Y diffusion along the (10-11)[1-210] symmetric tilt grain boundary in hcp Ru
functional: PBEsol
remark: the same calculation in r2SCAN missed its lab check
migration barrier of the Y_Ru–V_Ru complex in the [1-210] direction: 2.54 eV
migration barrier of the Y_Ru–V_Ru complex in the [10-1-2] direction: 3.29 eV